{"formula": "MgYPd5P2", "sg": "P4/mmm", "xc": "TM", "density of electronic states g(E) within roughly 0.4 eV on either side of the Fermi level [states/eV per atom]": 0.277}
{"formula": "WRh2", "sg": "I41/amd", "case": "(101) slab, 7.6 Å slab", "xc": "HSE", "workfunction [eV]": 4.6}
{"formula": "CsRbAg6S4", "sg": "C2/m", "xc": "HSE", "bulk modulus B0 [GPa]": 10}
{"formula": "Ag2InBSe4", "sg": "I-4", "xc": "PET-OMat-S (machine-learned potential)", "average volume per atom [Å³/atom]": 24}
{"formula": "Mn2Rh4AlSi", "sg": "P4/mmm", "xc": "RPA@PBEsol", "remark": "doubtful: it includes the strain energy of another functional's geometry", "ΔH_mix relative to MnRh2Al (Fm-3m) and MnRh2Si (Fm-3m) [meV/atom]": -30.81}
{"formula": "Sc2Se3", "sg": "R-3m", "case": "two-dimensional crystal, 1 ML", "xc": "sX-LDA", "computed band-gap energy [eV]": 2.1, "experimental value": "bulk Sc2Se3 (Fddd): band gap = 2.13 eV"}
{"formula": "Pb2CdO2Br2", "sg": "C2/m", "xc": "HSE", "computed band-gap energy [eV]": 3.1}
{"formula": "Hf6CoGa2", "sg": "P-62m", "case": "Mo_Hf (13-fold site), dopant: Mo, 5.56%", "xc": "r²SCAN+SOC", "density of electronic states g(E) within roughly 0.4 eV on either side of the Fermi level [states/eV per atom]": 0.860}
{"formula": "Ba6ScAl3O12", "sg": "Amm2", "xc": "SevenNet-0 (machine-learned potential)", "average volume per atom [Å³/atom]": 16}
{"formula": "Sn5Si7", "sg": "Pmm2", "case": "neutral Si vacancy (site 3 of 7), 24-atom cell", "xc": "rSCAN", "computed energy separation between the highest filled and lowest empty states [eV]": 0.000}
{"formula": "BaCuGa2", "sg": "Cmcm", "case": "(110) surface, 7.8 Å film", "xc": "PET-MAD-S 1.6 (machine-learned potential)", "surface energy σ [J m⁻²]": 0.9}
{"formula": "beta-Ge3N4", "xc": "LDA", "computed widest band gap in the vicinity of the Fermi level [eV]": 2.127, "computed energy separation between the highest filled and lowest empty states [eV]": 2.127}